formula, method, remark, result
non-crystalline Ge27Se50Te23, r2SCAN+rVV10, a learned potential made the glass, mass per unit volume 4.538 g/cm³; Young's modulus E 16.1 GPa; average coordination number 2.56; average bond length 2.462 Å; formation energy relative to the pure elements -0.115 eV/atom
non-crystalline Ge18S67.2Te14.8, a learned potential, -, density (d) 2.972 g/cm³; total atomic number density 33.48 atoms/nm³; average coordination number 2.378